## LiNbFeSn (space group F-43m)
PBEsol+DMFT results
largest lasting moment of a d shell in the paramagnet: 0.000 μB
largest instantaneous moment of a d shell: 1.747 μB

## Ir4Co(110) surface (space group I4/m), 8.4-Å-thick slab
PBEsol+DMFT results
largest lasting moment of a d shell in the paramagnet: 0.627 μB
largest instantaneous moment of a d shell: 1.600 μB
mass enhancement of the quasiparticles: 1.306

## MgLaPd2Ge2 (space group P-3m1), (10-10) surface, 3.7 Å film
PBEsol+DMFT results
largest lasting moment of a d shell in the paramagnet: 0.009 μB
largest instantaneous moment of a d shell: 0.634 μB
mass enhancement of the quasiparticles: 1.006

## CaFeNiAs2, film, in (100) orientation,, thickness of about 8 Å, with substitution of the outermost As by Bi
PBEsol+DMFT results
largest lasting moment of a d shell in the paramagnet: 2.143 μB
largest instantaneous moment of a d shell: 2.435 μB

## Ba3Hf2MnO9 (space group P-3m1), neutral Hf vacancy, 30-atom cell
PBEsol+DMFT results
largest lasting moment of a d shell in the paramagnet: 2.915 μB
largest instantaneous moment of a d shell: 3.153 μB

## FeZn2 (space group Cmcm)
PBEsol+DMFT results
largest lasting moment of a d shell in the paramagnet: 1.681 μB
largest instantaneous moment of a d shell: 2.226 μB
mass enhancement of the quasiparticles: 3.882

## Cr2Ag2SbS6 (space group C2/m), Mn substitutional on Cr, substitution level 1/6
PBEsol+DMFT results
largest lasting moment of a d shell in the paramagnet: 3.997 μB
largest instantaneous moment of a d shell: 4.112 μB

## ZrRuSb (space group F-43m)
PBEsol+DMFT results
largest lasting moment of a d shell in the paramagnet: 0.132 μB
largest instantaneous moment of a d shell: 1.453 μB

## CoPt2 (space group P-62m), Au substituting for Pt (12-fold site), 1 in 18
PBEsol+DMFT results
largest lasting moment of a d shell in the paramagnet: 1.589 μB
largest instantaneous moment of a d shell: 1.921 μB

## SrMnPdAs2(100) surface (space group I-4m2), 4.2-Å-thick slab
PBEsol+DMFT results
largest lasting moment of a d shell in the paramagnet: 3.432 μB
largest instantaneous moment of a d shell: 3.599 μB

## vanadium dioxide (VO2) (space group Cmcm)
PBEsol+DMFT results
largest lasting moment of a d shell in the paramagnet: 1.910 μB
largest instantaneous moment of a d shell: 2.149 μB

## Y2Ni4AlSi3 (space group P-4m2), neutral Si-site vacancy (4-fold site), periodic cell with 30 atoms
PBEsol+DMFT results
largest lasting moment of a d shell in the paramagnet: 0.075 μB
largest instantaneous moment of a d shell: 0.982 μB

## Fe7Co (space group Pmmm), Ga substitutional on Co, substitution level 1/4
PBEsol+DMFT results
largest lasting moment of a d shell in the paramagnet: 1.790 μB
largest instantaneous moment of a d shell: 2.350 μB

## TiGa2F8 (space group C2/m), Ge substitutional on Ga, substitution level 1/6
PBEsol+DMFT results
largest lasting moment of a d shell in the paramagnet: 0.981 μB
largest instantaneous moment of a d shell: 1.272 μB

## Ag2CrGaO4 (space group C2/m)
PBEsol+DMFT results
largest lasting moment of a d shell in the paramagnet: 2.911 μB
largest instantaneous moment of a d shell: 3.057 μB

## V2AlC MAX phase (space group P63/mmc)
PBEsol+DMFT results
largest lasting moment of a d shell in the paramagnet: 0.138 μB
largest instantaneous moment of a d shell: 1.790 μB

## Pd7Ni (space group Fm-3m)
PBEsol+DMFT results
largest lasting moment of a d shell in the paramagnet: 0.891 μB
largest instantaneous moment of a d shell: 1.035 μB

## wurtzite InN (space group P63mc), Mn substituting for In, 12.5% Mn
PBEsol+DMFT results
largest lasting moment of a d shell in the paramagnet: 3.859 μB
largest instantaneous moment of a d shell: 4.012 μB

## TaWV2S8 (space group P-6m2)
PBEsol+DMFT results
largest lasting moment of a d shell in the paramagnet: 0.563 μB
largest instantaneous moment of a d shell: 1.837 μB

## Heusler MnCo2Si (space group Fm-3m)
PBEsol+DMFT results
largest lasting moment of a d shell in the paramagnet: 3.302 μB
largest instantaneous moment of a d shell: 3.501 μB

## Cu4CoSi2S7 (space group C2)
PBEsol+DMFT results
remark: not the ground state
largest lasting moment of a d shell in the paramagnet: 2.802 μB
largest instantaneous moment of a d shell: 2.852 μB

## B2 CoGa (space group Pm-3m), Ca substituting for Ga, 6.25% Ca
PBEsol+DMFT results
largest lasting moment of a d shell in the paramagnet: 0.181 μB
largest instantaneous moment of a d shell: 1.378 μB

## Ir8Cu (space group I4/mmm), (110) surface, 5.7 Å film
PBEsol+DMFT results
largest lasting moment of a d shell in the paramagnet: 0.008 μB
largest instantaneous moment of a d shell: 0.388 μB
mass enhancement of the quasiparticles: 1.000

## Mn2Fe2Co(010) surface (space group Fmmm), 3.9-Å-thick slab
PBEsol+DMFT results
largest lasting moment of a d shell in the paramagnet: 2.042 μB
largest instantaneous moment of a d shell: 2.496 μB

## awaruite (Ni3Fe)
PBEsol+DMFT results
largest lasting moment of a d shell in the paramagnet: 2.525 μB
largest instantaneous moment of a d shell: 2.747 μB

## Ti3GaO6 (space group R3)
PBEsol+DMFT results
largest lasting moment of a d shell in the paramagnet: 0.580 μB
largest instantaneous moment of a d shell: 1.423 μB
mass enhancement of the quasiparticles: 1.795

## CsMnInCl6 (space group P312), (11-20) surface, 6.5 Å film
PBEsol+DMFT results
largest lasting moment of a d shell in the paramagnet: 4.863 μB
largest instantaneous moment of a d shell: 4.877 μB

## RuGeSi (space group P4/nmm)
PBEsol+DMFT results
largest lasting moment of a d shell in the paramagnet: 0.085 μB
largest instantaneous moment of a d shell: 1.413 μB
mass enhancement of the quasiparticles: 1.089

## LuCuCoAs2 (space group F222)
PBEsol+DMFT results
largest lasting moment of a d shell in the paramagnet: 0.200 μB
largest instantaneous moment of a d shell: 1.369 μB
mass enhancement of the quasiparticles: 1.250

## Mn4GeS8 (space group R-3m), neutral N interstitial, periodic cell with 26 atoms
PBEsol+DMFT results
largest lasting moment of a d shell in the paramagnet: 3.883 μB
largest instantaneous moment of a d shell: 4.008 μB

## Sc2CoSi2(100) surface (space group P4/mbm), 6.1-Å-thick slab
PBEsol+DMFT results
largest lasting moment of a d shell in the paramagnet: 0.165 μB
largest instantaneous moment of a d shell: 1.387 μB
mass enhancement of the quasiparticles: 1.106

## SrCo2Ga2(100) surface (space group P4/nmm), 10.4-Å-thick slab
PBEsol+DMFT results
largest lasting moment of a d shell in the paramagnet: 0.879 μB
largest instantaneous moment of a d shell: 1.519 μB
mass enhancement of the quasiparticles: 2.019